W(110) (bare) against a-Si₃N₄ terminated by NH₂ at 4.3 per nm² and NH at 4.3 per nm², initial uptake of MoCl5 after the inhibitor iodoethane (100 Pa; a layer with a one-molecule gap in each cell wherever it stays), precursor supplied at 10 Pa; transition-state theory on rev-vdW-DF2//r2SCAN+rVV10 (no better than guessing on published processes) (remark: this method missed its lab check on sticking probabilities; first steps on ideal surfaces, not a film's selectivity; one patch of a glass that a learned potential made; the limits are for a further step that takes 1 s or no time; the slab has a lower form; this approach missed its lab check on selectivity; uptake on Si3N4 may be too high; uptake on W(110) may be too high); lower bound on log10(r_uptake on W(110) / r_uptake on Si₃N₄) at 550 °C: 0.4; upper limit of log10(R_W(110)/R_Si₃N₄) for uptake at 550 °C: 1.4